Simulation summary

- trigonal BaAlP2O8 (P-3m1): GGA-PBEsol DOS near EF (about ±0.4 eV) 0.501 states/eV per atom, polycrystalline shear modulus in the Voigt-Reuss-Hill approximation 45.14 GPa, Hill Young's modulus EH 114.3 GPa, c11 197.7 GPa, c12 87.22 GPa, c13 39.42 GPa
- Cr2GaC MAX phase, Zr on the Ga site (ZrGa), doped with 12.5% zirconium: OFR2 DOS near EF (about ±0.4 eV) 0.835 states/eV per atom